First-principles data

Formula	Symmetry	System	Theory	Result
V₂TeO₆	P4₂/mnm, no. 136	-	HSE	formation energy per atom -2.1 eV/atom
Y₂Ni₄GaGe₃	P4mm, no. 99	-	r²SCAN+rVV10	formation energy per atom -0.7 eV/atom
CaRhGe3	I4mm	(213) surface	r²SCAN	specific surface energy 1.0 J/m²
α-molybdenum(VI) oxide	Pnma, no. 62	-	G₀W₀@r²SCAN, before the exciton	calculated QP gap Eg (G₀W₀, no e–h interaction) 3.68 eV
ordered Hf₀.₈₇₅Ti₀.₁₂₅O₂	P1̄, no. 2	Al on the Hf site (Al_Hf)	the study of a defect (r²SCAN, against HSE06's band edges)	defect formation enthalpy at mid-gap EF under the growth conditions most favourable to the defect 1.56 eV
ordered Ga₀.₅Al₀.₅Sb	P4̄m2, no. 115	(2 1 1)-oriented surface	r²SCAN	specific surface energy 0.7 J/m²
HfTiRu2	P4/mmm	-	r²SCAN	G-modulus 110 GPa; modulus of elasticity in tension 282 GPa
Co₂AlSi₂	P3̄m1, no. 164	(0001)-oriented surface, spin-restricted	r²SCAN	electron work function 5.1 eV
Cd2SnGeAs4	I-4	interstitial Ni	r²SCAN+rVV10, against HSE06's band edges	donor ionisation energy (EC − ED) 0.34 eV; distance of the deepest charge transition level from the closer band edge 0.06 eV
rock-salt titanium nitride	-	neutral vacant N site (Va_N), N-rich conditions	r²SCAN	formation energy E_f 3.0 eV
Ba2AgAl7	P4mm	elements: metals	r²SCAN	lowest E_f (antisite pair) -0.07 eV
Sn2Ta2O7	Cmc21	(010) surface	G₀W₀@r²SCAN, with the vacuum from r²SCAN	G₀W₀ ionisation potential (IP) 7.21 eV; electron affinity χ at the G_0W_0 level 3.87 eV